Simulation summary

r²SCAN-L predicts that LaAs2O4I (P4/mmm) has a mean atomic volume of 16.7 Å³ per atom.

r2SCAN gives FeCo3B2 (Fmm2) a mean atomic volume of 8.7 Å³ per atom.